RuReTa2 (space group Fm-3m, cubic) by DFT (r2SCAN) => occupied Ru d-band center -3.70 eV